According to r²SCAN+rVV10, a free-standing rhombohedral (R3) HfO2(111) slab with 5 cation layers (a × b × c = 5.1 × 5.1 × 5.1 Å for indexing, each face covered with 1 HF per 44 Å² surface cell, faces identified by the polarization of the as-cut slab) (remark: not checked against measurements; the film left that phase as it relaxed, and what it became depends on the search; sensitive to the arrangement of H; the k-mesh can miss a band edge) has an ionization energy I at the face with positive polarization charge of 7.67 eV, an ionisation energy at the polarisation's negative face of 7.67 eV, an electron affinity of the positive polar surface of 2.63 eV, an electron affinity χ of the negatively poled surface of 2.63 eV and a calculated bandgap energy (counting any surface states) of 5.03 eV. At the PBE0-D3(BJ)/SMD//B3LYP-D4 level, the oxidation of the Si–H bond in the silicon cluster model Si(SiH3)3–H by aqueous H2O2 (1 further explicit water, etchant at 1 mol/L, multistep oxidation) (remark: this method missed its lab check) shows an overall free-energy barrier ΔG‡ (25 °C, largest climb from the reactants or any earlier minimum) of 149.0 kJ mol⁻¹ and a base-10 logarithm of the per-bond Eyring rate in s⁻¹ at 25 °C and an etchant concentration of 1 mol L⁻¹ of -13.3. According to r²SCAN-D4/SMD//B3LYP-D4, the aqueous reaction with reactants Si(OH)2(NH2)(NHSiH3) and H2O2 and products SiH3(NH2) and Si(OH)2(NH2)(OOH) (undissociated solutes at 1 mol L⁻¹ in pure water, no explicit solvent molecules) (remark: checked against only a few measurements) has a Gibbs free energy change for the reaction at 25 °C of -23.7 kJ mol⁻¹. According to binary-encounter-Bethe (BEB) theory on G0W0 levels//ωB97X-D3(BJ), gaseous SiH3Me (name: methylsilane) (remark: this method missed its lab check) has a maximum total electron ionization cross section σ_max of 7.76 Å². At the DD-PBE0 on HSE06 geometries level, the complex formed by a N-on-O substitution and an Y-on-La substitution (N_O–Y_La) in hexagonal lanthanum(III) oxide (charge 0, spin 1/2, on the O site with 6 La at a mean 2.73 Å, about Cs symmetry, nucleus: La with 6 O at 2.36 to 2.76 Å and 1 N at 2.77 Å, 2.77 Å from the atom with the most spin, mean of 2 alike) shows a ∫(ρ↑ − ρ↓) dV over the atom's Voronoi cell of 0.009 electrons. At the rev-vdW-DF2 level, the reaction CH3OH* → CH3O* + H* on Rh(111) precovered with 1.9 acac per nm² (1.57 nm² cell, acac: acetylacetonate) (remark: not checked against measurements) shows a ΔE of reaction with adsorbates at infinite separation of 0.18 eV. According to ωB97X-D3(BJ), the protolytic elimination of HF from Mo(CH3O)F5 + CH3OH to form Mo(CH3O)2F4 in the gas phase has a d(Mo-F) for the reacting bond of reactant 1 of 1.83 angstrom, a Mayer bond order in reactant 1 of the Mo–F bond involved in the reaction of 0.94, a Hirshfeld atomic charge on molybdenum in reactant 1 of 1.09 e, a H–O interatomic distance for the bond undergoing reaction in the second reactant of 0.96 angstrom and a Mayer's bond order for the reacting hydrogen-oxygen bond in the second-listed reactant of 0.98. According to DD-r²SCAN, Li on Zn's site next to N on O's site in InGaZnO4 [P2/m] (with its cations ordered, on the O site with 2 Ga + 2 Zn neighbours at a mean 2.03 Å, net spin 0 μB at charge 0 and 1 μB at charge -1, in a metastable form at charge 0) (remark: one charge is never the lowest (negative U); a lower electronic state was found; such values missed their lab check) has a vertical emission energy for radiative electron capture at charge state 0 of 2.63 eV and an optical ionization energy (vertical) for hole detrapping from charge 0 of 1.45 eV. At the DD-PBE0 on HSE06 geometries level, the complex formed by a F-on-O substitution and a N-on-O substitution (F_O–N_O) in theta-aluminium oxide (charge -1, spin 1/2, on the O site with 3 Al at a mean 1.83 Å and the O site with 4 Al at a mean 1.93 Å, about C1 symmetry, nucleus: F with 2 Al at 1.82 to 1.89 Å, part of the defect, 1.82 Å from the atom with the most spin) (remark: this charge is never the stable one) shows an a_iso(¹⁹F) of 988 MHz, an axial component b of the fluorine-19 hyperfine interaction (A∥ = a_iso + 2b) of 55.6 MHz and a ∫(ρ↑ − ρ↓) dV over the atom's Voronoi cell of 0.082 electrons. According to r²SCAN+rVV10, the reaction O-H* + O-GeI3* → (O)2GeI2* + HI (later ligand exchange; following O-H* + GeI4 → O-GeI3* + HI; the grafted Ge is bonded to one O of the surface) on amorphous SiO2 with an areal OH density of 4.1 groups/nm² (1.45 nm² supercell) (remark: one patch of a glass that a learned potential made) has a Bader charge of reacting O (TS) of -1.41 e, a Bader charge of reacting H (TS) of 0.56 e, a Bader charge of reacting Ge (TS) of 1.63 e and a Bader charge of reacting I (TS) of -0.57 e. According to PBEsol + non-self-consistent spin-orbit coupling on rescaled r²SCAN geometries, a freestanding 1.7 nm thick membrane with (100) surface orientation, made of AuAl2 (purple gold) [Fm-3m, #225] (thickness 11 atomic layers, two Al-terminated surfaces, T = 300 K, I ∥ [001]) (remark: not checked against measurements) has a width-normalised Sharvin conductance GSh/W of 14.4 G₀/nm, a ballistic conductance per unit area of 0.657 ×10¹⁵ S/m², a bulk-normalized ballistic conductance per area of 0.993 and a CRTA conductivity divided by the bulk value at identical τ of 0.684. At the r2SCAN level, an O atom (bonded to 3 Ga; 2.67 Å from the defect) at an O vacancy (charge +2; the missing O was bonded to 1 In, 2 Ga and 1 Zn; nearest metals Ga at 1.9 Å, Zn at 2.2 Å, In at 2.3 Å, Ga at 2.4 Å and Ga at 3.5 Å) in a-InGaZnO (In:Ga:Zn = 1:4:1) (remark: such values missed their lab check; a learned potential made the glass; includes a lasting rearrangement of the glass) shows an electric quadrupole coupling constant C_Q of the O-17 nucleus of 4.89 MHz and an EFG tensor asymmetry of 0.61.